With PBEsol+DMFT, we obtain for perovskite YTiO3 (space group Pnma) a largest lasting moment of a d shell in the paramagnet of 0.878 μB and a largest instantaneous moment of a d shell of 1.332 μB.

With GGA-PBEsol, we obtain for a sodium-for-calcium substitution (NaCa) (site 1 of 3) in monoclinic Ca5SrO6 (space group C2/m, no. 12) (1 of 15 replaced) (remark: doubtful) a net spin moment of the cell of 0.453 μB and a largest spin moment on one atom of 0.078 μB.